First-principles data

## ordered Ge0.625Si0.375 (space group P-43m)
r2SCAN meta-GGA results
formation energy per atom: 0.01 eV per atom

## HfO32RbSc15Zn7 (space group Cm)
r2SCANh results
formation energy per atom: -3.21 eV per atom

## PaPt3 (space group P63/mmc)
r2SCAN meta-GGA results
formation energy per atom: -1.09 eV per atom

## ordered Ac2Te0.5Se0.5S2 (space group P-3m1)
r2SCAN+rVV10 results
formation energy per atom: -2.43 eV per atom